{"compound": "marcasite-type NiSe2", "space_group": "Pnnm", "system": "(001) surface, 3.6 Å film", "method": "DFT (LDA)", "remark": "doubtful: it includes the strain energy of another functional's geometry", "surface energy [J/m2]": 0.53}
{"compound": "Sr3GeO(001) slab", "space_group": "Pnma, No. 62", "system": "thickness t = 10.6 Å", "method": "DFT-r2SCAN", "surface energy [J/m2]": 0.64}
{"compound": "Ba3Pd2Cu2(010) slab", "space_group": "C2/m, No. 12", "system": "thickness t = 8.7 Å", "method": "DFT-HSE06", "remark": "doubtful: it includes the strain energy of another functional's geometry", "surface energy [J/m2]": 0.61}
{"compound": "Ta2Ir2AlSb", "space_group": "I-42d", "system": "(110) surface, 8.6 Å film", "method": "DFT-r2SCAN", "surface energy [J/m2]": 2.35}